* Rh(C5H5) fragments adsorbed on Rh(100), slab cell with a surface area of 1.82 nm²: RPBE//rev-vdW-DF2 (remark: not checked against measurements; at best metastable in rev-vdW-DF2; lies above a mixture of thinner and denser layers in rev-vdW-DF2) mean formation energy per adsorbate (5.0 per nm², against Rh(s), CH4(g) and H2(g)) 7.11 eV
* adlayer of ZrCp on Al-terminated D023-ZrAl3(110), slab cell with a surface area of 2.45 nm²: RPBE//rev-vdW-DF2 (remark: not checked against measurements) mean formation energy per adsorbate (0.4 per nm², against Zr(s), CH4(g) and H2(g)) 4.44 eV, mean formation energy per adsorbate (0.8 per nm², against Zr(s), CH4(g) and H2(g)) 4.44 eV, mean formation energy per adsorbate (1.6 per nm², against Zr(s), CH4(g) and H2(g)) 4.53 eV, mean formation energy per adsorbate (2.0 per nm², against Zr(s), CH4(g) and H2(g)) 4.60 eV, mean formation energy per adsorbate (2.9 per nm², against Zr(s), CH4(g) and H2(g)) 4.87 eV, mean formation energy per adsorbate (3.3 per nm², against Zr(s), CH4(g) and H2(g)) 5.12 eV
* H-covered Ni<sub>2</sub>Al<sub>3</sub>(10-11) surface with Al termination (atomic H adlayer), slab cell with a surface area of 1.21 nm²: r²SCAN+rVV10//rev-vdW-DF2 (remark: not checked against measurements; the surface itself rearranges) mean formation energy per adsorbate (14.9 per nm², against H2(g)) -0.16 eV, mean formation energy per adsorbate (16.5 per nm², against H2(g)) -0.15 eV, mean formation energy per adsorbate (20.7 per nm², against H2(g)) -0.11 eV
* atomic C overlayer on Al/Cu-terminated η2-CuAl(001) (b < c < a setting), slab cell with a surface area of 1.23 nm²: optB88-vdW//rev-vdW-DF2 (remark: not checked against measurements; the surface itself rearranges) mean formation energy per adsorbate (8.1 per nm², against CH4(g) and H2(g)) 2.17 eV, mean formation energy per adsorbate (10.6 per nm², against CH4(g) and H2(g)) 2.49 eV
* adlayer of acac on Al/Cu-terminated θ-CuAl2(101), 1.41 nm² cell, acac: acetylacetonate: RPBE//rev-vdW-DF2 (remark: not checked against measurements; the surface itself rearranges) mean formation energy per adsorbate (4.3 per nm², against CH4(g), H2O(g) and H2(g)) 6.35 eV
* SiF-covered Ir(100), slab cell with a surface area of 1.19 nm²: r²SCAN+rVV10//rev-vdW-DF2 (remark: a forced packing, past saturation) mean formation energy per adsorbate (13.4 per nm², against HF(g), SiH4(g) and H2(g)) -3.35 eV
* Cl-covered NiAl(100) surface with Al termination (atomic Cl adlayer), slab cell with a surface area of 1.0 nm²: r²SCAN+rVV10//rev-vdW-DF2 (remark: not checked against measurements) mean formation energy per adsorbate (1.0 per nm², against Cl2(g)) -3.14 eV, mean formation energy per adsorbate (3.0 per nm², against Cl2(g)) -3.13 eV, mean formation energy per adsorbate (5.0 per nm², against Cl2(g)) -3.09 eV, mean formation energy per adsorbate (7.0 per nm², against Cl2(g)) -3.05 eV, mean formation energy per adsorbate (8.0 per nm², against Cl2(g)) -3.01 eV, mean formation energy per adsorbate (9.0 per nm², against Cl2(g)) -2.97 eV